{"formula": "α-cristobalite SiO2(101) surface with 4.9 single silanol groups per nm²", "case": "W atom (in C5O5W; bonded to 5 C, and to O of the surface) of the adsorbed product of the step W(CO)6 → W(CO)5* + CO, coverage 0.61 per nm²", "xc": "r2SCAN+rVV10", "remark": "the product may have lower forms", "shortest bond length W-C [Å]": 1.96, "longest bond length W-C [Å]": 2.05, "bond length W-O (to the surface) [Å]": 2.31, "height above the adsorbate-free surface's top heavy atom [Å]": 2.1}
{"formula": "RuCl2(CO)3 on Ru/Si-terminated RuSi(110) (CsCl type) with 4.1 I/nm² precoverage", "case": "0.97 nm² cell", "xc": "rev-vdW-DF2", "remark": "this method missed its lab check on clean surfaces; it binds differently on the clean surface", "change in adsorption energy from the clean surface (positive if weaker) [eV]": 1.38}
{"formula": "sapphire (Al2O3)", "case": "Te substitutional on O, net spin 0 μB at charge +6 and 1 μB at charge +5", "xc": "HISS", "remark": "it has rearranged away from the named sites; the same atoms are lower as another defect; an unsure charge correction; such values missed their lab check", "vertical emission energy if radiative (electron capture at charge +6) [eV]": 5.06, "vertical photoionization energy (electron release from charge +5) [eV]": 9.17, "vertical emission energy if radiative (hole capture at charge +5) [eV]": 0.27, "vertical photoionization energy (hole release from charge +6) [eV]": 4.38}
{"formula": "hydroxylated monoclinic HfO2(-111), with 2.3 terminal OH and 2.3 bridging OH per nm²", "case": "band of the O-H stretch of OH bonded to Hf and Mo (one mode per cell) at the reacting site after the step O-MoF5* + H2O → O-MoF4(OH)* + HF (earlier: MoF6 binds at O-H and loses F as HF), 1.3 nm² cell", "xc": "r2SCAN+rVV10", "remark": "such values missed their lab check in r2SCAN+rVV10; other bonds also changed, which the equation doesn't show; the product may have lower forms", "harmonic wavenumber [cm-1]": 3766, "anharmonic wavenumber (Morse estimate) [cm-1]": 3578, "harmonic wavenumber with D in place of H [cm-1]": 2741}